First-principles data

## YCuIn (P-62m)
r²SCAN results
r2SCAN work of adhesion to Mg(0001): 1.54 J/m²
r2SCAN wetting ratio with Mg(0001): 1.26

## Sc2B2O (P6_3/mmc)
r²SCAN results
r2SCAN work of adhesion to Mg(0001): 1.99 J/m²
r2SCAN wetting ratio with Mg(0001): 1.63

## Hf2TaN (R-3m), partner: Mg(0001)
r²SCAN results
r2SCAN work of adhesion to Mg(0001): 1.97 J/m²
r2SCAN wetting ratio with Mg(0001): 1.61
interface energy γ_int with the (0001) face of magnesium from r²SCAN: 0.56 J/m²